Simulation summary

Q: What does derived from AMSET without the carriers' screening of phonons (r2SCAN's bands fitted to HSE06's, with spin-orbit coupling), and from the phonons' Boltzmann equation (r2SCAN+rVV10) give for BeTe (F-43m) (temperature: 300)?
A: The maximum n-type thermoelectric figure of merit at 600 K (κL scaled from 300 K) is 0.0468.

Task: estimate the derived from AMSET without the carriers' screening of phonons (r2SCAN's bands fitted to HSE06's, with spin-orbit coupling), and from the phonons' Boltzmann equation (r2SCAN) result for kesterite copper zinc germanium sulfide.
Answer: maximum n-type thermoelectric figure of merit at 600 K (κL scaled from 300 K) 0.146

Q: What does derived from AMSET without the carriers' screening of phonons (r2SCAN's bands fitted to HSE06's, with spin-orbit coupling), and from the phonons' Boltzmann equation (r2SCAN) give for WFeSi (No. 216)?
A: The maximum n-type thermoelectric figure of merit at 600 K (κL scaled from 300 K) is 0.146.

Task: estimate the derived from AMSET without the carriers' screening of phonons (r2SCAN's bands fitted to HSE06's, with spin-orbit coupling), and from the phonons' Boltzmann equation (r2SCAN+rVV10) result for lithium antimonide (Li3Sb) (No. 194).
Answer: maximum n-type thermoelectric figure of merit at 600 K (κL scaled from 300 K) 0.3189

Q: What does derived from AMSET without the carriers' screening of phonons (r2SCAN's bands fitted to HSE06's, with spin-orbit coupling), and from the phonons' Boltzmann equation (r2SCAN) give for Ag2In2GeS6 (No. 9)?
A: The maximum n-type thermoelectric figure of merit at 600 K (κL scaled from 300 K) is 0.382.

Q: What does derived from AMSET without the carriers' screening of phonons (r2SCAN's bands fitted to HSE06's, with spin-orbit coupling), and from the phonons' Boltzmann equation (r2SCAN) give for Ca9Sn3O2 (P-3m1)?
A: The maximum n-type thermoelectric figure of merit at 600 K (κL scaled from 300 K) is 0.381.

Q: What does derived from AMSET without the carriers' screening of phonons (r2SCAN's bands fitted to HSE06's, with spin-orbit coupling), and from the phonons' Boltzmann equation (r2SCAN+rVV10) give for chalcopyrite copper gallium sulfide?
A: The maximum n-type thermoelectric figure of merit at 600 K (κL scaled from 300 K) is 0.064.

Q: What does derived from AMSET without the carriers' screening of phonons (r2SCAN's bands fitted to HSE06's, with spin-orbit coupling), and from the phonons' Boltzmann equation (r2SCAN+rVV10) give for 2H-tin disulfide (No. 164)?
A: The maximum n-type thermoelectric figure of merit at 600 K (κL scaled from 300 K) is 0.167.

Task: estimate the derived from AMSET without the carriers' screening of phonons (r2SCAN's bands fitted to HSE06's, with spin-orbit coupling), and from the phonons' Boltzmann equation (r2SCAN+rVV10) result for chalcopyrite lithium aluminum telluride.
Answer: maximum n-type thermoelectric figure of merit at 600 K (κL scaled from 300 K) 0.228

Q: What does derived from AMSET without the carriers' screening of phonons (r2SCAN's bands fitted to HSE06's, with spin-orbit coupling), and from the phonons' Boltzmann equation (r2SCAN) give for Y3InSe6 (No. 146)?
A: The maximum n-type thermoelectric figure of merit at 600 K (κL scaled from 300 K) is 0.332.

Task: estimate the derived from AMSET without the carriers' screening of phonons (r2SCAN's bands fitted to HSE06's, with spin-orbit coupling), and from the phonons' Boltzmann equation (r2SCAN+rVV10) result for ordered CdTe0.2S0.8 (No. 119).
Answer: maximum n-type thermoelectric figure of merit at 600 K (κL scaled from 300 K) 0.134

Task: estimate the derived from AMSET without the carriers' screening of phonons (r2SCAN's bands fitted to HSE06's, with spin-orbit coupling), and from the phonons' Boltzmann equation (r2SCAN) result for ordered Mg0.5Zn0.5S (No. 115).
Answer: maximum n-type thermoelectric figure of merit at 600 K (κL scaled from 300 K) 0.0221

Task: estimate the derived from AMSET without the carriers' screening of phonons (r2SCAN's bands fitted to HSE06's, with spin-orbit coupling), and from the phonons' Boltzmann equation (r2SCAN+rVV10) result for AgZn2AlSe4 (I-42m).
Answer: maximum n-type thermoelectric figure of merit at 600 K (κL scaled from 300 K) 0.181

Task: estimate the derived from AMSET without the carriers' screening of phonons (r2SCAN's bands fitted to HSE06's, with spin-orbit coupling), and from the phonons' Boltzmann equation (r2SCAN) result for CuBeGaSe3 (No. 20) (temperature: 600, bands: hse06, carriers: electrons, doping: 19).
Answer: maximum n-type thermoelectric figure of merit at 600 K (κL scaled from 300 K) 0.069

Q: What does derived from AMSET without the carriers' screening of phonons (r2SCAN's bands fitted to HSE06's, with spin-orbit coupling), and from the phonons' Boltzmann equation (r2SCAN) give for BaCu2GeS4 (P3121)?
A: The maximum n-type thermoelectric figure of merit at 600 K (κL scaled from 300 K) is 0.411.

Task: estimate the derived from AMSET without the carriers' screening of phonons (r2SCAN's bands fitted to HSE06's, with spin-orbit coupling), and from the phonons' Boltzmann equation (r2SCAN) result for Cu2CdSiSe3S (No. 8).
Answer: maximum n-type thermoelectric figure of merit at 600 K (κL scaled from 300 K) 0.191